Relaxed structures from a DFT study of one Cl atom on free-standing graphene with a divacancy whose 4 rim atoms are replaced by N and O in turn

They can include metastable forms, forms that only their symmetry keeps from distorting, and reference structures, such as a clean host or a free molecule. Many lattices were held, and may come from another functional. Learned potentials proposed many of the starting structures, and made any amorphous part.

A sheet (66 C, 1 Cl, 2 N and 2 O atoms, net moment 1 μB), relaxed in r2SCAN+rVV10:
71
Lattice="14.7365 0 0 -7.3683 12.7622 0 0 0 14" pbc="T T F"
C 9.231 0.343 5.813
C 11.741 0.275 5.794
C 6.752 0.354 5.831
C 11.758 1.734 5.815
C 6.768 1.771 5.843
C 9.25 1.76 5.825
O -0.57 1.858 5.787
C 8.01 2.471 5.837
C 10.503 2.451 5.83
C 7.997 3.889 5.843
C 9.229 4.593 5.846
C 6.754 6.015 5.842
C 9.216 6.012 5.844
C 0.607 6.748 5.844
C 3.065 6.738 5.842
C 5.521 6.728 5.838
C 7.98 6.723 5.834
C 10.436 6.734 5.843
C -1.852 6.751 5.841
C 5.511 8.142 5.817
C 7.97 8.135 5.819
C -4.312 8.159 5.828
C -1.864 8.17 5.825
C 0.599 8.165 5.822
C 3.059 8.152 5.819
C -3.101 8.886 5.824
C -0.633 8.875 5.817
C 1.83 8.865 5.813
C 4.29 8.853 5.81
C 6.74 8.855 5.809
C 9.186 8.86 5.818
C -5.585 10.268 5.812
C -3.134 10.312 5.824
C -0.642 10.292 5.815
C 1.831 10.278 5.805
C 4.3 10.266 5.798
C 6.749 10.253 5.792
O 7.942 10.92 5.786
C -4.388 11.032 5.83
C -1.882 11.004 5.824
C 0.6 10.991 5.81
C 3.072 10.976 5.8
C 5.521 11.013 5.788
C -1.859 12.418 5.836
C 0.618 12.408 5.816
C 3.091 12.388 5.802
N 5.527 12.357 5.778
C 4.277 0.372 5.862
C 4.295 1.785 5.884
C 3.067 2.49 5.939
C 5.536 2.485 5.865
C 12.952 2.497 5.859
C -1.824 3.9 5.908
C 3.07 3.908 5.936
C 5.531 3.896 5.87
C 10.467 3.877 5.852
C -0.598 4.627 5.907
C 1.837 4.621 5.931
C 4.294 4.606 5.888
C 6.763 4.6 5.851
C 11.679 4.602 5.88
C -3.071 6.027 5.859
C -0.618 6.044 5.851
C 1.834 6.036 5.862
C 4.293 6.026 5.857
C -4.36 12.483 5.871
N 1.849 0.415 5.952
C 1.865 1.73 5.999
C 0.615 3.937 5.989
C 0.572 2.49 6.269
Cl 0.447 2.385 8.222

A sheet (66 C, 1 Cl, 2 N and 2 O atoms, net moment 1 μB), relaxed in r2SCAN+rVV10:
71
Lattice="14.7365 0 0 -7.3683 12.7622 0 0 0 14" pbc="T T F"
C 9.231 0.341 5.844
C 11.741 0.269 5.83
C 11.759 1.73 5.847
C 6.77 1.772 5.845
C 9.25 1.759 5.839
C 10.504 2.45 5.844
C 8.014 2.47 5.838
C 8.002 3.89 5.839
C 6.768 4.604 5.844
C 9.229 4.588 5.847
C 6.759 6.016 5.849
C 7.985 6.72 5.847
C 6.752 10.252 5.84
O 7.944 10.906 5.752
C 5.521 11.009 5.824
C 3.09 12.384 5.842
N 5.525 12.354 5.809
N 1.839 0.408 5.944
C 4.281 0.379 5.875
C 6.753 0.358 5.853
C 1.847 1.745 5.912
O -0.576 1.845 5.897
C 4.298 1.79 5.868
C 0.615 2.509 5.904
C 3.068 2.498 5.884
C 5.538 2.488 5.853
C 12.95 2.492 5.873
C -1.823 3.904 5.881
C 0.624 3.909 5.897
C 3.075 3.909 5.88
C 5.535 3.901 5.854
C 10.467 3.874 5.853
C -0.608 4.628 5.894
C 1.85 4.62 5.892
C 4.306 4.612 5.867
C 11.677 4.602 5.869
C -3.072 6.028 5.883
C -0.623 6.039 5.9
C 1.835 6.035 5.894
C 4.298 6.028 5.875
C 9.216 6.013 5.856
C -1.859 6.749 5.902
C 0.606 6.747 5.9
C 3.066 6.739 5.887
C 5.525 6.732 5.873
C 10.432 6.736 5.88
C 5.514 8.146 5.888
C 7.98 8.139 5.88
C -4.322 8.157 5.927
C -1.877 8.177 5.916
C 0.594 8.163 5.894
C 3.058 8.151 5.883
C -3.107 8.887 5.939
C -0.638 8.877 5.9
C 1.827 8.863 5.882
C 4.291 8.852 5.877
C 6.74 8.86 5.89
C -3.145 10.325 5.924
C -0.647 10.293 5.883
C 1.827 10.276 5.868
C 4.3 10.265 5.853
C -1.885 11.008 5.885
C 0.599 10.991 5.867
C 3.07 10.974 5.853
C -1.862 12.424 5.868
C 0.618 12.409 5.853
C -4.365 12.484 5.918
C 9.178 8.839 5.955
C -4.374 11.049 5.953
C -5.625 10.286 6.19
Cl -5.789 10.369 8.248

A sheet (66 C, 1 Cl, 2 N and 2 O atoms, net moment 1 μB), relaxed in r2SCAN+rVV10:
71
Lattice="14.7365 0 0 -7.3683 12.7622 0 0 0 14" pbc="T T F"
N 1.842 0.406 5.7
C 1.845 1.748 5.75
O -0.573 1.849 5.715
O 7.943 10.915 5.729
N 5.531 12.356 5.708
C 9.234 0.34 5.805
C 11.745 0.272 5.758
C 4.277 0.377 5.794
C 6.751 0.355 5.811
C 11.762 1.729 5.761
C 4.296 1.788 5.804
C 6.769 1.772 5.815
C 9.254 1.759 5.8
C 10.507 2.449 5.788
C 0.615 2.507 5.752
C 3.065 2.495 5.8
C 5.539 2.485 5.818
C 8.014 2.471 5.812
C 12.957 2.49 5.76
C -1.817 3.903 5.789
C 0.627 3.905 5.795
C 3.076 3.908 5.822
C 5.537 3.9 5.828
C 8.003 3.889 5.816
C 10.47 3.875 5.8
C -0.604 4.625 5.801
C 1.854 4.618 5.82
C 4.307 4.61 5.833
C 6.769 4.602 5.826
C 9.234 4.59 5.811
C 11.681 4.602 5.801
C -3.067 6.026 5.809
C -0.616 6.037 5.816
C 1.842 6.032 5.833
C 4.301 6.025 5.839
C 6.759 6.016 5.827
C 9.221 6.014 5.814
C -1.85 6.747 5.814
C 0.612 6.745 5.828
C 3.07 6.736 5.84
C 5.529 6.729 5.834
C 7.987 6.725 5.817
C 10.438 6.735 5.81
C 5.517 8.144 5.825
C 7.974 8.137 5.804
C -4.31 8.159 5.802
C -1.862 8.171 5.813
C 0.602 8.159 5.829
C 3.063 8.151 5.838
C -3.099 8.887 5.801
C -0.632 8.872 5.819
C 1.834 8.861 5.833
C 4.295 8.853 5.829
C 6.744 8.856 5.8
C 9.188 8.859 5.792
C -5.586 10.272 5.765
C -3.136 10.313 5.789
C -0.643 10.291 5.814
C 1.833 10.276 5.824
C 4.306 10.266 5.809
C 6.755 10.254 5.76
C -4.391 11.032 5.762
C -1.883 11.002 5.801
C 0.602 10.99 5.819
C 3.075 10.974 5.812
C 5.526 11.012 5.759
C -1.862 12.421 5.803
C 0.62 12.407 5.813
C 3.095 12.385 5.798
C -4.374 12.491 5.753
Cl 14.534 0.046 8.3

A sheet (66 C, 1 Cl, 2 N and 2 O atoms, net moment 1 μB), relaxed in r2SCAN+rVV10:
71
Lattice="14.7365 0 0 -7.3683 12.7622 0 0 0 14" pbc="T T F"
Cl -6.411 12.583 5.697
C 9.229 0.341 8.231
C 4.273 0.377 8.244
C 6.747 0.355 8.229
C 4.293 1.789 8.226
C 6.765 1.772 8.221
C 9.25 1.761 8.231
C 3.062 2.496 8.226
C 5.533 2.486 8.216
C 8.01 2.472 8.222
C 10.502 2.451 8.238
C -1.821 3.904 8.236
C 0.625 3.907 8.232
C 3.073 3.909 8.211
C 5.534 3.901 8.207
C 7.999 3.89 8.216
C 10.466 3.876 8.229
C -0.606 4.626 8.229
C 1.851 4.619 8.215
C 4.305 4.611 8.204
C 6.765 4.603 8.209
C 9.229 4.592 8.221
C 11.678 4.603 8.23
C -3.07 6.027 8.226
C -0.618 6.037 8.222
C 1.839 6.034 8.21
C 4.298 6.026 8.202
C 6.756 6.017 8.209
C 9.218 6.015 8.221
C -1.853 6.749 8.226
C 0.609 6.746 8.216
C 3.068 6.738 8.204
C 5.526 6.73 8.205
C 7.984 6.726 8.217
C 10.435 6.737 8.226
C 5.514 8.145 8.213
C 7.972 8.138 8.229
C -4.313 8.16 8.235
C -1.865 8.172 8.23
C 0.6 8.16 8.218
C 3.061 8.152 8.209
C -3.102 8.887 8.24
C -0.635 8.874 8.227
C 1.83 8.862 8.215
C 4.293 8.854 8.214
C 6.742 8.857 8.231
C 9.186 8.861 8.242
C -0.646 10.291 8.232
C 1.829 10.277 8.222
C 4.303 10.267 8.229
C -1.886 11.003 8.243
C 0.599 10.991 8.227
C 3.071 10.975 8.229
C -1.866 12.422 8.239
C 0.616 12.408 8.229
C 3.089 12.386 8.236
C 11.741 0.272 8.259
N 1.836 0.406 8.303
C 11.758 1.732 8.253
O -0.575 1.846 8.272
C 1.841 1.752 8.264
C 0.615 2.507 8.26
C 12.953 2.491 8.251
C -5.588 10.273 8.267
C -3.138 10.314 8.253
C 6.754 10.257 8.261
O 7.942 10.914 8.3
C -4.392 11.034 8.274
C 5.523 11.015 8.259
N 5.526 12.358 8.288
C -4.374 12.488 8.273

A sheet (66 C, 1 Cl, 2 N and 2 O atoms, net moment 1 μB), relaxed in r2SCAN+rVV10:
71
Lattice="14.7365 0 0 -7.3683 12.7622 0 0 0 14" pbc="T T F"
C 11.737 0.274 5.73
N 1.832 0.407 5.686
C 4.269 0.378 5.742
C 11.754 1.733 5.738
O -0.579 1.848 5.723
C 1.837 1.753 5.726
C 0.611 2.509 5.732
C 12.949 2.492 5.741
C -3.105 8.889 5.745
C 9.182 8.862 5.744
C -5.592 10.275 5.718
C -3.141 10.315 5.731
C 6.751 10.258 5.726
O 7.939 10.916 5.686
C -4.396 11.035 5.71
C -1.889 11.004 5.741
C 5.519 11.017 5.729
C -1.87 12.423 5.746
N 5.522 12.36 5.703
C -4.378 12.489 5.712
C 9.225 0.343 5.756
C 6.743 0.357 5.758
C 4.289 1.79 5.762
C 6.761 1.774 5.767
C 9.246 1.762 5.758
C 3.058 2.497 5.764
C 5.53 2.487 5.772
C 8.006 2.473 5.767
C 10.498 2.452 5.753
C -1.825 3.905 5.754
C 0.621 3.908 5.758
C 3.069 3.91 5.778
C 5.53 3.903 5.782
C 7.996 3.892 5.772
C 10.463 3.878 5.76
C -0.61 4.627 5.76
C 1.847 4.62 5.773
C 4.301 4.613 5.785
C 6.761 4.605 5.78
C 9.225 4.593 5.768
C 11.674 4.605 5.759
C -3.074 6.029 5.761
C -0.622 6.039 5.766
C 1.835 6.035 5.778
C 4.294 6.028 5.785
C 6.752 6.019 5.779
C 9.214 6.017 5.767
C 0.605 6.747 5.771
C 3.063 6.739 5.782
C 5.522 6.732 5.782
C 7.98 6.727 5.77
C 10.431 6.739 5.761
C -1.857 6.75 5.761
C 5.511 8.147 5.774
C 7.969 8.14 5.757
C -4.317 8.162 5.751
C -1.869 8.173 5.755
C 0.596 8.162 5.768
C 3.057 8.154 5.777
C -0.639 8.875 5.758
C 1.826 8.864 5.77
C 4.289 8.856 5.772
C 6.738 8.859 5.756
C -0.65 10.293 5.753
C 1.825 10.278 5.763
C 4.299 10.269 5.757
C 0.595 10.992 5.758
C 3.067 10.977 5.758
C 0.612 12.409 5.757
C 3.085 12.387 5.751
Cl -6.327 12.55 8.314
